Calculated properties

Within r2SCAN meta-GGA, NaP7 (I41/acd) is found to have a hole effective mass m$_h$* in the (001) plane of 6.8 m_e and a hole eff. mass (c direction) of 1.4 m_e.
CaCoO$_3$ (P2$_1$/m) was studied in r2SCAN+U, where its hole effective mass along b equals 3.6 m_e, its hole mass 4° off the a-axis equals 6.1 m_e and its hole effective mass at 4° from the c* axis equals 12 m_e.
Within r2SCAN meta-GGA, K$_4$CdF$_6$ (R$\bar{3}$c) is found to have a hole effective mass m$_h$* in the (001) plane of 13 m_e and a hole eff. mass (c direction) of 11 m_e.
Ca$_3$Th$_2$PuP$_6$ (C2/m) was studied in r2SCAN+rVV10, where its m* of holes at 6° from the normal to (100) equals 0.61 m_e, its hole effective mass along b equals 1.3 m_e and its hole effective mass at 6 degrees from the crystallographic c direction equals 1.4 m_e.
C$_8$H$_7$BrN$_4$ (Pca2$_1$) was studied in r2SCAN+rVV10, where its hole eff. mass (c direction) equals 3.0 m_e and its hole effective mass along b equals 22 m_e.
Within r2SCAN+U, SrMg14VO16 (Pmmm) is found to have a hole eff. mass (c direction) of 18 m_e.
C$_9$H$_{13}$CuN$_4$S$_4$ (P$\bar{1}$) was studied in r2SCAN+rVV10, where its m* of holes at 9° from the normal to (100) equals 3.7 m_e, its hole effective mass at 19 degrees from the crystallographic c direction equals 6.9 m_e and its hole effective mass at 18° from the normal to the ac plane equals 19 m_e.
Within r2SCAN meta-GGA, La$_2$Cu$_2$O$_5$ (P4$_2$/m) is found to have a hole effective mass m$_h$* in the (001) plane of 20 m_e and a hole eff. mass (c direction) of 12 m_e.